monoclinic Ta₂Nb₇ [C2/m], (100)-plane biaxial strain: -2% by r2SCAN => lowest zone-center optical phonon frequency (negative if imaginary) 85.43 cm-1